Calculated properties

monoclinic Nd7Mn9O28 (space group Pm)
functional: r2SCAN+U
remark: 4f moments left out
maximum magnetic moment on an individual atom: 3.27 μ_B
saturation magnetic polarisation Js: 0.64 T
min(E_non-FM) − EFM: 4 meV per magnetic atom

cubic Mn2ZrAl (space group Fm-3m)
functional: r2SCAN
maximum magnetic moment on an individual atom: 3.37 μ_B
saturation magnetic polarisation Js: 1.03 T
spin polarization ratio at the Fermi energy (absolute value): 26 %
min(E_non-FM) − EFM: 55 meV per magnetic atom

rutile-type nickelous fluoride
functional: r2SCAN+U
maximum magnetic moment on an individual atom: 1.75 μ_B
saturation magnetic polarisation Js: 0.00 T
min(E_non-FM) − EFM: -20 meV per magnetic atom
experiment: ordered moment 2 μB (rutile, for Ni)

cubic perovskite KOsO3
functional: r2SCAN
maximum magnetic moment on an individual atom: 0.98 μ_B
saturation magnetic polarisation Js: 0.00 T

Mn2CoNi4Cu (space group I4/mmm)
functional: r2SCAN
maximum magnetic moment on an individual atom: 3.58 μ_B
saturation magnetic polarisation Js: 1.47 T
spin polarization ratio at the Fermi energy (absolute value): 52 %
min(E_non-FM) − EFM: 35 meV per magnetic atom

orthorhombic MnSnN2 (space group Pna2_1)
functional: HSE06
maximum magnetic moment on an individual atom: 4.04 μ_B
saturation magnetic polarisation Js: 0.00 T
min(E_non-FM) − EFM: -111 meV per magnetic atom

Mn3NF3 (space group Pm-3m)
functional: r2SCAN+U
maximum magnetic moment on an individual atom: 4.26 μ_B
saturation magnetic polarisation Js: 0.00 T
min(E_non-FM) − EFM: -76 meV per magnetic atom

cubic magnesium chromite (space group Fd-3m)
functional: r2SCAN+U
maximum magnetic moment on an individual atom: 2.44 μ_B
saturation magnetic polarisation Js: 0.00 T
min(E_non-FM) − EFM: -26 meV per magnetic atom
experiment: ordered moment 2.63 μB (for Cr, 4.2 K)

monoclinic Ba2YCoO5 (space group P2_1/c)
functional: r2SCAN+U
maximum magnetic moment on an individual atom: 2.78 μ_B
saturation magnetic polarisation Js: 0.00 T
min(E_non-FM) − EFM: -4 meV per magnetic atom

NiMnO3 (space group Pnma)
functional: r2SCAN+U
maximum magnetic moment on an individual atom: 2.58 μ_B
saturation magnetic polarisation Js: 0.00 T
min(E_non-FM) − EFM: -17 meV per magnetic atom
experiment: NiMnO3 (R-3): ordered moment 2.2 μB (for Mn, neutron diffraction); NiMnO3 (ilmenite, R-3): saturation magnetisation 0.126 T (298 K)

rock-salt MnO (space group Fm-3m)
functional: r2SCAN+U
maximum magnetic moment on an individual atom: 4.25 μ_B
saturation magnetic polarisation Js: 0.00 T
min(E_non-FM) − EFM: -71 meV per magnetic atom
experiment: ordered moment 5 μB (for Mn, neutron diffraction)

GaHf5N8 (space group F-43m)
functional: PBEsol
remark: the magnetic order is undecided
maximum magnetic moment on an individual atom: 0.06 μ_B
saturation magnetic polarisation Js: 0.03 T
spin polarization ratio at the Fermi energy (absolute value): 19 %

orthorhombic lithium superoxide (space group Cmc2_1)
functional: r2SCAN
remark: the magnetic order is undecided
maximum magnetic moment on an individual atom: 0.34 μ_B
saturation magnetic polarisation Js: 0.44 T
spin polarization ratio at the Fermi energy (absolute value): 100 %
min(E_non-FM) − EFM: 3 meV per magnetic atom

orthorhombic Cu3W2O9 (space group Pnma)
functional: r2SCAN+U
maximum magnetic moment on an individual atom: 0.74 μ_B
saturation magnetic polarisation Js: 0.00 T
min(E_non-FM) − EFM: -11 meV per magnetic atom

Mn3CoNi2 (space group P-3m1)
functional: r2SCAN
maximum magnetic moment on an individual atom: 3.57 μ_B
saturation magnetic polarisation Js: 2.24 T
spin polarization ratio at the Fermi energy (absolute value): 100 %
min(E_non-FM) − EFM: 138 meV per magnetic atom

rhombohedral PuWO6 (space group R-3)
functional: r2SCAN+U
maximum magnetic moment on an individual atom: 1.99 μ_B
saturation magnetic polarisation Js: 0.00 T
min(E_non-FM) − EFM: -2 meV per magnetic atom

CuMg5O6 (space group C2/m)
functional: r2SCAN+U
maximum magnetic moment on an individual atom: 0.71 μ_B
saturation magnetic polarisation Js: 0.00 T
min(E_non-FM) − EFM: -3 meV per magnetic atom

rhombohedral Fe3CoSi4 (space group R3)
functional: r2SCAN
maximum magnetic moment on an individual atom: 1.14 μ_B
saturation magnetic polarisation Js: 0.43 T
spin polarization ratio at the Fermi energy (absolute value): 71 %
min(E_non-FM) − EFM: 29 meV per magnetic atom

Ni(BrO3)2 (space group Pa-3)
functional: r2SCAN+U
remark: the magnetic order is undecided
maximum magnetic moment on an individual atom: 1.71 μ_B
saturation magnetic polarisation Js: 0.17 T
min(E_non-FM) − EFM: 0.0 meV per magnetic atom

ScTi2N2 (space group P-3m1)
functional: r2SCAN+D4
maximum magnetic moment on an individual atom: 0.29 μ_B
saturation magnetic polarisation Js: 0.00 T
spin polarization ratio at the Fermi energy (absolute value): 0.00 %
min(E_non-FM) − EFM: -7 meV per magnetic atom

rhombohedral dimolybdenum trioxide (space group R-3c)
functional: r2SCAN+U
maximum magnetic moment on an individual atom: 1.70 μ_B
saturation magnetic polarisation Js: 0.00 T
min(E_non-FM) − EFM: -203 meV per magnetic atom

monoclinic Na4NiO3 (space group P2_1/c)
functional: r2SCAN+U
maximum magnetic moment on an individual atom: 1.63 μ_B
saturation magnetic polarisation Js: 0.00 T
min(E_non-FM) − EFM: -2 meV per magnetic atom

Hf5FeOs2O (space group P4/mmm)
functional: r2SCAN
remark: the magnetic order is undecided
maximum magnetic moment on an individual atom: 1.19 μ_B
saturation magnetic polarisation Js: 0.03 T
spin polarization ratio at the Fermi energy (absolute value): 32 %
min(E_non-FM) − EFM: -3 meV per magnetic atom

monoclinic Cs4KNiO4 (space group P2_1/c)
functional: r2SCAN+U
remark: the magnetic order is undecided
maximum magnetic moment on an individual atom: 1.82 μ_B
saturation magnetic polarisation Js: 0.13 T
min(E_non-FM) − EFM: 0.0 meV per magnetic atom